Computed values

GGA-PBEsol predicts that C5Ge3Si7Sn in Pm (biaxially strained by -1.5% in the (010) plane) has a volume of 13.4 Å³/atom.